{"formula": "Ga3Te2Se", "case": "sheet", "xc": "GGA-PBEsol", "remark": "doubtful", "E_vac − E_VBM [eV]": 5.08}
{"formula": "SnSSe", "sg": "P3m1, No. 156", "case": "sheet, 4L", "xc": "DFT-LDA", "remark": "doubtful", "E_vac − E_VBM [eV]": 6.36}
{"formula": "InSbSe3", "sg": "R3m", "case": "sheet, 1 layer", "xc": "rVV10", "remark": "doubtful", "E_vac − E_VBM [eV]": 5.98}
{"formula": "GaAlSb2", "sg": "Pmc21", "case": "(010) surface, 22.5 Å film", "xc": "GGA-PBE", "E_vac − E_VBM [eV]": 4.42}